{"compound": "Y3RhCu3", "space_group": "C2/m", "method": "DFT-r2SCAN", "formation energy [eV/atom]": -0.38}
{"compound": "PaGaKBr6", "space_group": "P-31c", "method": "r2SCAN+rVV10", "formation energy [eV/atom]": -1.50}
{"compound": "CaAg2CuF6", "space_group": "P21/c", "method": "DFT-r2SCAN", "formation energy [eV/atom]": -2.25}
{"compound": "Ir3NiCo2", "space_group": "Cmmm", "method": "DFT-r2SCAN", "formation energy [eV/atom]": 0.06}
{"compound": "FeNi9In2", "space_group": "P4/mmm", "method": "DFT-r2SCAN", "formation energy [eV/atom]": -0.07}
{"compound": "ZnBiAg2F8", "space_group": "P2/m", "method": "DFT-r2SCAN", "formation energy [eV/atom]": -1.97}
{"compound": "Sn5Co3Ge", "space_group": "C2/m", "method": "DFT-r2SCAN", "formation energy [eV/atom]": 0.09}
{"compound": "SrGeP2", "space_group": "I-42d", "method": "DFT-r2SCAN", "formation energy [eV/atom]": -0.68}
{"compound": "V2Nb3B6", "space_group": "Cmmm", "method": "DFT-r2SCAN", "formation energy [eV/atom]": -0.82}
{"compound": "Ag2BaSiTe2S2", "space_group": "C2", "method": "r2SCAN+rVV10", "formation energy [eV/atom]": -0.81}
{"compound": "Zn2CuAsO6", "space_group": "C2/c", "method": "DFT-r2SCAN", "formation energy [eV/atom]": -1.27}
{"compound": "NbIrSr2O6", "space_group": "P21/m", "method": "DFT-r2SCAN", "formation energy [eV/atom]": -2.59}
{"compound": "CuNi2Co", "space_group": "R3m", "method": "DFT-r2SCAN", "formation energy [eV/atom]": 0.05}
{"compound": "Ga4CuRuSc2", "space_group": "Amm2", "method": "DFT-r2SCAN", "formation energy [eV/atom]": -0.57}
{"compound": "Zn17Th2", "space_group": "R-3m", "method": "DFT-r2SCAN", "formation energy [eV/atom]": -0.26}
{"compound": "Co9V2Nb", "space_group": "P4/mmm", "method": "DFT-r2SCAN", "formation energy [eV/atom]": -0.03}